DFT results

wurtzite aluminum nitride (P63mc, no. 186), Y-Y pair (Y_Al–Y_Al), charge state -1, total spin 1/2, point group approx. Cs
functional: HSE06
total net spin on aluminum atoms: 0.24 electrons
total net spin on nitrogen atoms: 0.28 electrons
total net spin on yttrium atoms: 0.48 electrons

theta-alumina, N-Si pair (N_O–Si_Al), defect charge +1, electron spin 1/2, Al site with 4 Al–O bonds averaging 1.77 Å and O site with 3 O–Al bonds averaging 1.79 Å, symmetry approx. C1
functional: HSE06
total net spin on aluminum atoms: -0.01 electrons
total net spin on nitrogen atoms: 0.83 electrons
total net spin on oxygen atoms: 0.17 electrons
total net spin on silicon atoms: 0.01 electrons